Calculated properties

Ni₂PtAl₃ in P4/mmm, No. 123 was studied in DFT-r2SCAN, where its formation energy from the elements equals -0.8 eV per atom.
Within r²SCAN+rVV10, C₉H₉BrO₃ in P2₁, No. 4 is found to have a formation energy from the elements of -0.3 eV per atom.
Within DFT-r2SCAN, Sc₃Ni₄As₄ in Pm, No. 6 is found to have a formation energy from the elements of -0.9 eV per atom.
Within DFT-r2SCAN, Mg₅Ga in P-6m2, No. 187 is found to have a formation energy from the elements of 0.0 eV per atom.
SrRu₂C₂ in Fddd, No. 70 was studied in DFT-r2SCAN, where its formation energy from the elements equals -0.1 eV per atom.
CaAg₂F₄ in Cmmm, No. 65 was studied in DFT-r2SCAN, where its formation energy from the elements equals -2.4 eV per atom.
Within r²SCAN+rVV10, C₁₆H₁₆O₂ in P2₁/c, No. 14 is found to have a formation energy from the elements of -0.1 eV per atom.
Ca₂RuN₃ in Cmce, No. 64 was studied in DFT-r2SCAN, where its formation energy from the elements equals -0.6 eV per atom.